Calculated properties

Within HSE06 hybrid DFT, K7LiPb8O12 (P1) is found to have a calculated electronic band gap of 2.31 eV.
Ba3SnSi3Se (Cmce) (spin polarization neglected) was studied in r2SCAN+rVV10, where its calculated electronic band gap equals 0.59 eV.
CsRbLiGaAs2 (Pbcm) was studied in HSE06+D3, where its calculated electronic band gap equals 1.75 eV.
La3Zr4Ti2N9 (C2/m) was studied in DFT (PBEsol), where its calculated electronic band gap equals 0.00 eV.
Within HSE06 hybrid DFT, RbNaCaLu4O8 (Cmc2_1) is found to have a calculated electronic band gap of 4.68 eV.
Within HSE06 hybrid DFT, wurtzite zinc polonide is found to have a calculated electronic band gap of 0.54 eV.
Within HSE06 hybrid DFT, Tl2ThF6 (P-62m) is found to have a calculated electronic band gap of 4.71 eV.
BaAl2As2 (P6_3/mmc) was studied in HSE06 hybrid DFT, where its calculated electronic band gap equals 0.23 eV.
Within r2SCAN+rVV10, BiB2Se4 (P4/nnc) is found to have a calculated electronic band gap of 2.12 eV.
Within an optimally tuned hybrid with spin-orbit coupling, Hg2Al4SnSiAs8 (C2) is found to have a calculated electronic band gap of 1.39 eV.
Within HSE06 hybrid DFT, ordered Ga0.5Al0.5N (Pmc2_1) is found to have a calculated electronic band gap of 4.38 eV.
LiYO2 (P6_3/mmc) was studied in HSE06 hybrid DFT, where its calculated electronic band gap equals 4.89 eV.
Within HSE06 hybrid DFT, HgZn15Ga2Al2S16Cl12 (P-4) is found to have a calculated electronic band gap of 2.72 eV.
Within HSE06 hybrid DFT, zirconia (Pbca) is found to have a calculated electronic band gap of 5.20 eV. Experiment gives ZrO2 (phase not stated) a band gap of 5.83 eV.
Within HSE06 hybrid DFT, NaNbTe2 (P2_1/m) is found to have a calculated electronic band gap of 0.00 eV.
Within HSE06 hybrid DFT, Ca10(AsO4)6(O2) (P1) is found to have a calculated electronic band gap of 4.27 eV.